Calculated properties

compound & space group & theory & result \\
\hline
orthorhombic NaY(BH₄)₄ (sodium yttrium borohydride) & C222₁ & r²SCAN & average net Bader charge per Na atom 0.90 e; average net Bader charge per Y atom 2.11 e; average net Bader charge per B atom 1.77 e; average net Bader charge per H atom -0.63 e \\
hexagonal Pu-Co-Ga compound PuCoGa & P6̄2m & r²SCAN & average net Bader charge per Pu atom 1.03 e; average net Bader charge per Co atom -0.75 e; average net Bader charge per Ga atom -0.28 e \\
orthorhombic YBiSiO₅ & Pbca & r²SCAN & average net Bader charge per Y atom 2.30 e; average net Bader charge per Bi atom 1.97 e; average net Bader charge per Si atom 3.30 e; average net Bader charge per O atom -1.51 e \\
Ca5ScMg6 & Immm & r²SCAN & average net Bader charge per Ca atom 1.20 e; average net Bader charge per Sc atom 0.68 e; average net Bader charge per Mg atom -1.11 e \\
orthorhombic Np-Ni-Sn compound NpNiSn & Pnma & r²SCAN & average net Bader charge per Np atom 1.21 e; average net Bader charge per Ni atom -0.72 e; average net Bader charge per Sn atom -0.50 e \\
hexagonal K₂HfSi₃O₉ & P6₃/m & r²SCAN & average net Bader charge per K atom 0.89 e; average net Bader charge per Hf atom 2.82 e; average net Bader charge per Si atom 3.33 e; average net Bader charge per O atom -1.62 e \\
orthorhombic Cs₂ZnI₄ (dicesium zinc tetraiodide) & Pnma & r2SCAN+rVV10 & average net Bader charge per Cs atom 0.84 e; average net Bader charge per Zn atom 0.80 e; average net Bader charge per I atom -0.62 e \\
orthorhombic Tm-Pt compound Tm₃Pt & Pnma & r²SCAN & average net Bader charge per Tm atom 0.95 e; average net Bader charge per Pt atom -2.86 e \\
orthorhombic Mg-In-Ga compound MgInGa₂ & Cmcm & r²SCAN & average net Bader charge per Mg atom 1.50 e; average net Bader charge per In atom 0.11 e; average net Bader charge per Ga atom -0.81 e \\
rhombohedral MnPdF₆ (manganese palladium fluoride) & R3̄ & r2SCAN+U & average net Bader charge per Mn atom 1.87 e; average net Bader charge per Pd atom 1.83 e; average net Bader charge per F atom -0.62 e \\
monoclinic Sc₆Pt₂C (scandium platinum carbide) & P2₁/c & r²SCAN & average net Bader charge per Sc atom 1.47 e; average net Bader charge per Pt atom -2.97 e; average net Bader charge per C atom -2.28 e \\
Y2Cu2Sn & P4/mbm & r²SCAN & average net Bader charge per Y atom 1.59 e; average net Bader charge per Cu atom -1.10 e; average net Bader charge per Sn atom -0.99 e \\
trigonal TiSnNbO₆ (titanium tin niobium oxide) & P3̄1c & r2SCAN+U & average net Bader charge per Ti atom 2.29 e; average net Bader charge per Sn atom 2.43 e; average net Bader charge per Nb atom 2.74 e; average net Bader charge per O atom -1.24 e \\
monoclinic YScO₂Te & P2₁/m & r²SCAN & average net Bader charge per Y atom 2.12 e; average net Bader charge per Sc atom 2.01 e; average net Bader charge per O atom -1.40 e; average net Bader charge per Te atom -1.32 e \\
hexagonal V-Pd compound V₃Pd₄ & P6/mmm & r²SCAN & average net Bader charge per V atom 0.74 e; average net Bader charge per Pd atom -0.56 e \\
BaPd4Sn12 & Im-3 & r²SCAN & average net Bader charge per Ba atom 1.22 e; average net Bader charge per Pd atom -0.85 e; average net Bader charge per Sn atom 0.18 e \\
orthorhombic RbSrRhF₆ (rubidium strontium rhodium fluoride) & Imma & r²SCAN & average net Bader charge per Rb atom 0.93 e; average net Bader charge per Sr atom 1.73 e; average net Bader charge per Rh atom 1.66 e; average net Bader charge per F atom -0.72 e \\
cubic Ba-Rh-Zn compound BaRhZn₃ & Pm3̄m & r²SCAN & average net Bader charge per Ba atom 1.29 e; average net Bader charge per Rh atom -1.10 e; average net Bader charge per Zn atom -0.06 e \\
Rb6I5 & C2/m & r2SCAN+rVV10 & average net Bader charge per Rb atom 0.79 e; average net Bader charge per I atom -0.84 e \\
monoclinic Cs₂La₂PaSe₆ (cesium lanthanum protactinium selenide) & C2/m & r2SCAN+rVV10 & average net Bader charge per Cs atom 0.80 e; average net Bader charge per La atom 1.85 e; average net Bader charge per Pa atom 2.12 e; average net Bader charge per Se atom -1.24 e \\
monoclinic TlInGa₂I₄ (thallium indium gallium iodide) & P2/m & r2SCAN+rVV10 & average net Bader charge per Tl atom 0.57 e; average net Bader charge per In atom 0.62 e; average net Bader charge per Ga atom 0.56 e; average net Bader charge per I atom -0.58 e \\
orthorhombic BiNiB₃O₇ & Aem2 & r2SCAN+U & average net Bader charge per Bi atom 2.05 e; average net Bader charge per Ni atom 1.35 e; average net Bader charge per B atom 2.43 e; average net Bader charge per O atom -1.53 e \\
YPdIn2 & I4mm & r²SCAN & average net Bader charge per Y atom 1.64 e; average net Bader charge per Pd atom -1.19 e; average net Bader charge per In atom -0.22 e \\
monoclinic In₂ThSnTe₄ (indium thorium tin telluride) & P2/m & r2SCAN+rVV10 & average net Bader charge per In atom 0.53 e; average net Bader charge per Th atom 1.97 e; average net Bader charge per Sn atom 0.71 e; average net Bader charge per Te atom -0.94 e \\
monoclinic Cs₃SrPu₂O₉ (cesium strontium plutonium oxide) & Cm & r2SCAN+U & average net Bader charge per Cs atom 0.85 e; average net Bader charge per Sr atom 1.65 e; average net Bader charge per Pu atom 2.68 e; average net Bader charge per O atom -1.06 e \\
trigonal TlCr(SeO₄)₂ & P3̄ & r²SCAN & average net Bader charge per Tl atom 0.87 e; average net Bader charge per Cr atom 1.97 e; average net Bader charge per Se atom 2.99 e; average net Bader charge per O atom -1.10 e \\
tetragonal ordered Cs₀.₅Rb₀.₅Au₂P & I4̄m2 & r2SCAN+rVV10 & average net Bader charge per Cs atom 0.81 e; average net Bader charge per Rb atom 0.84 e; average net Bader charge per Au atom -0.33 e; average net Bader charge per P atom -0.17 e \\
trigonal Pd₆S (palladium sulfide) & P3̄1c & r²SCAN & average net Bader charge per Pd atom 0.03 e; average net Bader charge per S atom -0.16 e \\
trigonal GdAg₂InO₄ (gadolinium silver indium oxide) & P3̄m1 & r²SCAN & average net Bader charge per Ag atom 0.50 e; average net Bader charge per Gd atom 2.11 e; average net Bader charge per In atom 1.94 e; average net Bader charge per O atom -1.26 e \\
monoclinic ordered Rb₀.₅Na₀.₅FeCl₃ & C2/c & r2SCAN+U+rVV10 & average net Bader charge per Rb atom 0.87 e; average net Bader charge per Na atom 0.88 e; average net Bader charge per Fe atom 1.33 e; average net Bader charge per Cl atom -0.74 e \\
Mo2Rh3Ir3 & Pm & r²SCAN & average net Bader charge per Mo atom 1.13 e; average net Bader charge per Rh atom -0.24 e; average net Bader charge per Ir atom -0.52 e \\
tetragonal Sc₂NiPdC (scandium nickel palladium carbide) & P4/mmm & r²SCAN & average net Bader charge per Sc atom 1.66 e; average net Bader charge per Ni atom -0.12 e; average net Bader charge per Pd atom -1.52 e; average net Bader charge per C atom -1.68 e \\